DFT results

## BaSrCdAs₂(100) surface (space group Cmc2₁), 6.7 Å film
HSEsol results
conduction band minimum below the vacuum level: 3.05 eV

## magnesium orthosilicate (Mg₂SiO₄) (space group Cmc2₁), Cr_Mg (4-fold site), 1 in 12
r2SCAN+rVV10 results
net spin magnetic moment per cell: 4 μB
maximum atom-resolved spin moment: 3.226 μB

## K₂MgZrSe₄ (space group P2/m)
GW (G0W0@r2SCAN) results
theoretical band gap: 2.08 eV

## NbPdZn₂, slab cut parallel to the (110) plane, about 8 Å thick (on the ordered crystal's own axes), with Ti for the outermost Nb
DFT (PBEsol) results
work function φ: 4.27 eV

## barium disilicide (BaSi₂) (space group P6/mmm), Znᵢ⁰, 36-atom cell, Ba-rich
hybrid DFT (HSE06) results
remark: doubtful: it includes the strain energy of another functional's geometry
E_form: 2.63 eV

## BaPbHf₂O₆ (space group Fm-3m)
GW (G0W0@HSE06) results
theoretical band gap: 4.15 eV

## Pb₂RuBiO₆(001) surface (space group P2₁/c), 16.6 Å film
hybrid DFT (HSE06) results
remark: not the ground state
surface energy per unit area: 0.31 J/m^2

## PtTe₅(100) surface (space group Cmmm), 6.2 Å film
DFT (r2SCAN) results
theoretical band gap: 0.00 eV

## Co₄Ni₃ (space group Immm)
DFT (PBEsol) results
magnetic moment: 1.22 μB per atom

## WMoS₃Se (space group Cm), two-dimensional crystal, 3 layers
HSE06+D3(BJ) results
theoretical minimum direct band gap: 1.175 eV

## AcCN₂F (space group P2₁/m), Ge_C, 1 in 6
hybrid DFT (HSE06) results
theoretical largest E_g near the Fermi energy: 3.581 eV
theoretical E_gap (HOMO-LUMO): 3.581 eV

## Ru₂CoCu₂Al₅ (space group P4mm), Co_Cu⁰ (next to 8 Al, 5 Cu and 1 Ru), 40-atom cell
DFT (r2SCAN) results
remark: doubtful
net spin magnetic moment per cell: 3.32 μB
maximum atom-resolved spin moment: 1.253 μB

## Hf₈Si (space group I4/mmm)
DFT (PBEsol) results
remark: without LO-TO splitting
ω_max(Γ): 241 1/cm

## MoCo₃ (space group I4/mmm), Fe_Co (site 1 of 2), 6.67% Fe
DFT (r2SCAN) results
unit cell dimension a: 3.615 Å
unit-cell parameter c: 7.068 Å
mean distance between the dopant and its 12 nearest neighbours: 2.553 Å
per-atom volume change ΔV/V_0: 0.610 %

## TiRu₄SiGe₂ (space group Pmmm)
DFT (LDA) results
remark: doubtful: it includes the strain energy of another functional's geometry
ΔE_mix vs. Pmmm TiRu₄Si₃ and Pmmm TiRu₄Ge₃: 13.19 meV/atom

## HfCoPtIn (space group R3m)
hybrid DFT (HSE06) results
electronic DOS in a window of about ±0.4 eV centered on the Fermi energy: 0.143 states/eV per atom
maximum atom-resolved spin moment: 1.859 μB

## MoNi₂Al(110) surface (space group P4/mmm), 7.6 Å film
DFT (PBEsol) results
surface energy per unit area: 2.33 J/m^2

## Y₂ScAg (space group P4/mmm)
hybrid DFT (HSE06) results
theoretical band gap: 0.00 eV

## AgPb2ClBr4 (space group C2/m)
DFT (PBEsol) results
remark: without LO-TO splitting
ω_max(Γ): 164 1/cm

## Ni₈Cu₃ (space group C2/m)
PET-OMat-S (machine-learned potential) results
V/N: 11.0 Å3/atom

## AuSnSb (space group F-43m)
DFT (PBEsol) results
V/N: 25.4 Å3/atom

## Co₃Zn₂Ge₂ (space group R-3m)
DFT (r2SCAN) results
unit cell dimension a: 3.971 Å
unit-cell parameter c: 19.37 Å

## SrCuBi (space group P4/nmm)
r2SCAN+rVV10 results
electronic DOS in a window of about ±0.4 eV centered on the Fermi energy: 0.132 states/eV per atom

## Ti₃Ga₂N (space group P4₁32), V_Ga⁰, 24-atom cell
DFT (PBEsol) results
electronic DOS in a window of about ±0.4 eV centered on the Fermi energy: 0.830 states/eV per atom